DFT results

crystal  system  theory  remark  ΔE_ads prior to reaction (< 0 when bound) [eV]
amorphous SiO2 surface with 4.1 fluorine atoms per square nanometer  etch step (*O)2SiF2 + CF3(g) → (*O)SiF2(CF3) + *O• (CF3• breaking the Si-O back bond, from the Si side), 1.45 nm² cell, site where one silicon atom initially has bonds of 1.56 and 1.58 Å to fluorine and 1.60 and 1.61 Å to oxygen and loses the 1.61 Å bond  RPBE//r2SCAN+rVV10  not checked against measurements; one patch of a glass that a learned potential made; one site of one small amorphous model; the surface is metastable, as it has a lower form  0.35